MoTeSe, two-dimensional crystal | rev-vdW-DF2 | formation enthalpy -0.32 eV per atom
KSnP [P63mc] | PET-OMAD-S+D3(BJ) (machine-learned potential) | stiffness matrix element C44 22.37 GPa | ν_H 0.271 | aggregate compressional wave velocity V_P 3.917 km/s | S-wave velocity of the polycrystalline material 2.197 km/s | θ_D^el 242.2 K
lead(IV) fluoride (PbF₄), two-dimensional crystal | GGA-PBE | electron affinity (EA) 7.82 eV
double perovskite BiNaCs₂I₆ | GGA-PBE | conduction-band effective mass 0.33 m_e